ZnW2Ti3 in Cmmm, No. 65 | r²SCAN | volume 15.7 Å3/atom
ZnV3Nb2 in Amm2, No. 38 | GGA-PBEsol | volume 14.6 Å3/atom
NiRuMo2 in Pmmm, No. 47 | GGA-PBEsol | volume 13.6 Å3/atom
Ti4WIn3 in P4/mmm | r²SCAN | volume 18.3 Å3/atom
Ta2NiAl3 in P63/mmc, at 5 GPa | HSE | volume 14.2 Å3/atom
NiPt5Fe2 in I4/mmm, -2.4% biaxial strain in the (001) plane | r²SCAN+rVV10 | volume 13.7 Å3/atom
ZnAgAuPt in P4mm, No. 99 | vdW-DF3-opt2 | volume 15.8 Å3/atom
Ti2Ba3S7 in I4/mmm, No. 139, at p = 0.5 GPa | r²SCAN | volume 24.1 Å3/atom
Ga2SiS in I-42d, No. 122, +1% strain applied along the [100] axis | DFT-LDA | volume 20.8 Å3/atom
Mo2PtNbSe8 in Pmm2, No. 25 | r²SCAN+D3(BJ) | volume 21.0 Å3/atom
TiPt4Al3 in P4/mmm | r²SCAN | volume 14.8 Å3/atom
Hf2N in Pnnm, No. 58 | SevenNet-0 (machine-learned potential) | volume 15.4 Å3/atom